formula; case; functional; result
product complex of the gas-phase ligand exchange Co(Me-amd)2 + SiH2Cl2 → Co(Me-amd)Cl + SiH2ClN(C(CH3)(NCH3))(CH3); "quartet; Me-amd: N,N'-dimethylacetamidinate"; ωB97X-D3(BJ); "Co-N bond length (bond that breaks during the reaction) 2.04 Å; Mayer bond order of the Co–N bond broken in the reaction 0.46; Si-Cl bond length (bond that breaks during the reaction) 2.82 Å; Mayer bond order of the Si–Cl bond broken in the reaction 0.27; Co-Cl bond distance (bond that forms during the reaction) 2.27 Å; bond order (Mayer) of the Co–Cl bond formed on going from reactants to products 0.69"
an intermediate of the gas-phase ligand exchange Co(Me-amd)2 + Zn(C2H5)2 → Co(Me-amd)(C2H5) + Zn(Me-amd)(C2H5); "quartet, with both the old and the new bonds; Me-amd: N,N'-dimethylacetamidinate"; ωB97X-D3(BJ); "Co-N bond length (bond that breaks during the reaction) 1.95 Å; Mayer bond order of the Co–N bond broken in the reaction 0.63; Zn-C bond length (bond that breaks during the reaction) 2.29 Å; Mayer bond order of the Zn–C bond broken in the reaction 0.40; Co-C bond distance (bond that forms during the reaction) 2.12 Å; bond order (Mayer) of the Co–C bond formed on going from reactants to products 0.62"